DFT results

[B3PW91] tetragonal spinel GeCu₂O₄, substitutional Se impurity at the O site (Se_O), site fraction 1/16: calculated largest energy gap near the Fermi level = 2.141 eV, calculated energy gap between occupied and unoccupied states = 2.141 eV, net μ_spin per cell = 0.000 μ_B, largest atomic spin magnetic moment = 0.707 μ_B
[M06-2X] rock-salt MgSe (Fm-3m): calculated largest energy gap near the Fermi level = 5.303 eV, calculated energy gap between occupied and unoccupied states = 5.303 eV [experiment: MgSe (zincblende, F-43m): band gap 4.0 eV]
[r²SCAN+rVV10] Sn2HfSiO6 (R3), neutral Sn interstitial, 40-atom cell: calculated largest energy gap near the Fermi level = 0.919 eV, calculated energy gap between occupied and unoccupied states = 0.324 eV
[r²SCAN+rVV10] NbVCo₂Ge₂ (Pm), neutral vanadium on the Nb site (site 4 of 4), 48-atom supercell: calculated largest energy gap near the Fermi level = 0.896 eV, calculated energy gap between occupied and unoccupied states = 0.896 eV
[HLE17] 2H-YCuO2 (P63/mmc), Sb substituting for Y, 1 in 8: calculated largest energy gap near the Fermi level = 2.943 eV, calculated energy gap between occupied and unoccupied states = 2.943 eV [experiment: undoped YCuO2 (phase not stated): optical gap 3.5 eV]
[AM05] wurtzite zinc monosulfide, substitutional Ta impurity at the Zn site (Ta_Zn), site fraction 1/18 (remark: doubtful: the moment doesn't fit the electron count, so bands are partly filled on this k-mesh): calculated largest energy gap near the Fermi level = 1.842 eV, calculated energy gap between occupied and unoccupied states = 0.000 eV [experiment: undoped ZnS (2H, P63mc): band gap 3.91 eV (2 K, gap at Gamma)]
[HSE06+D3(BJ)] TiSnSe4 (P-3m1): calculated largest energy gap near the Fermi level = 0.370 eV, calculated energy gap between occupied and unoccupied states = 0.370 eV
[B3PW91] BaCaZnP₂ (Cmc2₁): calculated largest energy gap near the Fermi level = 1.724 eV, calculated energy gap between occupied and unoccupied states = 1.724 eV